Calculated properties

Within HSE, Si8SbAs [No. 160] is found to have a theoretical direct gap E_g^dir of 1.32 eV.
Within GGA-PBE, LuNiP [Pnma] is found to have an E_f of -1.1 eV/atom.
ScMnP [P-62m] (double counting: fixed, kelvin: 600) was studied in PBEsol+DMFT at 600 K with a fixed double counting, paramagnetic, where its paramagnetic DMFT band gap equals 0.0 eV, its maximum persistent local magnetic moment along one axis in the paramagnetic state (DMFT) equals 2.2 Bohr magnetons and its largest equal-time local moment ⟨m_z²⟩^(1/2) from dynamical mean-field theory (DMFT) equals 2.80 Bohr magnetons.
RhGa3 [No. 63] was studied in GGA-PBE, where its theoretical electronic band gap equals 0.0 eV.
Within r²SCAN, lithium oxalate (Li2C2O4) [No. 1] is found to have a mean atomic volume of 10 Å^3/atom.
Within r²SCAN, LiCuAsO4 [No. 74] is found to have a magnetic moment of 0.0 Bohr magnetons per atom.
KMn4AsSe3 [Pm] was studied in HSE, where its magnetic moment equals 0.0 Bohr magnetons per atom.
Within r2SCAN fit to orders, Monte Carlo, AlRuO4 [No. 109] (transition: Néel) is found to have a Néel point from a spin-model fit to magnetic orders of 193 K.